First-principles data

Calculations on oxygen vacancy (V_O) close to the interface between amorphous HfO2 and amorphous In3GaZn2O8 (5.5 Å from interface 1 in a-HfO2, coordinated by 4 Hf) with TASK (remark: one site in one model; shallow levels aren't counted; a nearby site is lower; a lower state of another sort isn't counted; a lower structure may be missing) yield a lowest-formation-energy charge state across the whole amorphous In3GaZn2O8 band gap of 2 e.